First-principles data

Formula; Space group; Case; Functional; Remark; Result
KAlSTe; I212121; -; GGA-PBEsol; doubtful; harmonic average of the effective mass of holes over crystal directions 0.674 m0
La4Al3Cd; C2/m; -; r²SCAN; -; cell volume per atom 27.2 Å³ per atom
Fe3Co2; P-3m1; biaxially strained by -1.5% in the (0001) plane; GGA-PBEsol; -; "density of states within about 0.2 eV of the Fermi energy 0.674 states/eV per atom; spin polarization around the Fermi energy -51.11 %; maximum local spin moment 2.709 Bohr magnetons; strain energy per atom 6.107 meV/atom; mean in-plane stress (negative in compression) -5.246 GPa"
K4Na2AsBi; P-6m2; -; r²SCAN; -; cell volume per atom 35.8 Å³ per atom
GaIn5As3Sb3; Pmm2; -; HSE; -; computed lowest direct band-gap energy E_dir 0.200 eV
SO3; P21/c; biaxially strained by +1% in the (001) plane; r²SCAN+D3(BJ); -; "onset of the high-absorption region (α ≥ 10/μm) 7.114 eV; reflectance at 589 nm 6.573 %; index of refraction at 589 nm 1.690; Im(ñ) at 589 nm 0.000; index of refraction at 193 nm 2.011; Im(ñ) at 193 nm 0.002"
Rb2SiH6; Fm-3m; under biaxial strain of -3% in the (111) plane, other dimensions fixed; r²SCAN0; -; computed bandgap energy 4.27 eV
FeGaI6; Cm; -; DFT-LDA; -; magnetization M 0.62 μB/atom
RuCu3Ga5; I-4m2; -; r²SCAN; -; density of states within about 0.2 eV of the Fermi energy 0.421 states/eV per atom
MoTaS4; P-6m2; uniaxial strain ∥ [0001]: -1.5%; rVV10; -; density of states within about 0.2 eV of the Fermi energy 0.411 states/eV per atom
C8H2Cl4O4; C2/m; external pressure of 4.5 GPa; rVV10; doubtful; harmonic average of the effective mass of holes over crystal directions 2.705 m0
WRh2Al; P4/mmm; -; HSE; -; "elastic stiffness coefficient c13 180.2 GPa; elastic stiffness coefficient c33 423.3 GPa; elastic stiffness coefficient c44 183.4 GPa; Poisson's ratio from the Hill-averaged bulk and shear moduli 0.253; longitudinal sound speed in the polycrystalline material 6.229 km s⁻¹; shear sound speed (polycrystalline) 3.584 km s⁻¹"
C28H16N2; C2/c; external pressure of 6 GPa; r²SCAN+D3(BJ); without LO-TO splitting; highest optical phonon frequency at Γ 3295 cm⁻¹
Ti3Ru2Pt; P4/mmm; at the lattice parameters of Sc3Ru2Pt; OFR2; -; density of states within about 0.2 eV of the Fermi energy 1.028 states/eV per atom
Mo2Ru; I4/mmm; -; GGA-PBEsol; -; "reflectance at 589 nm 55.89 %; index of refraction at 589 nm 3.374; Im(ñ) at 589 nm 3.386; index of refraction at 193 nm 0.779; Im(ñ) at 193 nm 2.907"
ScGeSbSe4; R3m; +0.8% biaxial strain in the (0001) plane; DFT-LDA; -; computed bandgap energy 0.00 eV
Nb5RuGe2; P-4m2; -; OFR2; -; density of states within about 0.2 eV of the Fermi energy 0.467 states/eV per atom
HfSn3S6Se2; P3m1; -; PET-OMAD-S+D3(BJ) (machine-learned potential); -; bulk modulus B0 44 GPa
HfTaV2Ge2; P4mm; -; PBEsol+DMFT; -; "maximum long-time d-shell magnetic moment in the paramagnetic phase 0.125 Bohr magnetons; maximum instantaneous local moment of a d shell 1.818 Bohr magnetons; quasiparticle mass enhancement factor m*/mb 1.135"
Hf4Pd2AgAu5; I4mm; I4mm site ordering, fraction of unlike pairs = 50%; r²SCAN; -; "density 15.66 g/cm³; mean nearest-neighbor separation 2.833 Å; lattice parameter a 4.969 Å; unit-cell parameter c 17.35 Å"
Cs2LiCrH6; P-3m1; ferromagnetic; ωB97X; -; computed bandgap energy 9.54 eV
PuGe3; Pm-3m; -; r²SCAN; not the ground state; ΔHf -0.42 eV per atom
Si3GeC2; Cmc21; uniaxial strain ∥ [100]: +1%; HSE; -; effective mass of electrons 0.29 m0
Ag2AlGaO4; P2/m; -; SCAN; -; effective mass of electrons 0.42 m0